1. SrTiO3 (perovskite), coherently strained (001) film, biaxial ε_∥ = -3%, I4cm symmetry: r²SCAN+rVV10 (remark: not checked against measurements) elastic strain energy relative to the stress-free state 95.9 meV per formula unit, average in-plane stress σ_avg (> 0 for tension) -9.1 GPa
2. anatase TiO2, (001) film at +1% biaxial strain, space group I41/amd: LDA (remark: not checked against measurements) elastic strain energy relative to the stress-free state 6.4 meV per formula unit, average in-plane stress σ_avg (> 0 for tension) 3.1 GPa
3. rutile phase of TiO2, (100) film strained 25% of the way to the lattice of RhO2, space group Pnnm: LDA (remark: not checked against measurements) elastic strain energy relative to the stress-free state 5.6 meV per formula unit, average in-plane stress σ_avg (> 0 for tension) 2.1 GPa, in-plane lattice-mismatch strain via basal parameter a (negative if compressive) -0.68 %, imposed in-plane lattice strain via the c-axis length (+ = tensile) 1.21 %
4. perovskite SrZrO3, (110) film at -2% biaxial strain, space group Pnma: PBEsol (remark: not checked against measurements) elastic strain energy relative to the stress-free state 39.0 meV per formula unit, average in-plane stress σ_avg (> 0 for tension) -5.4 GPa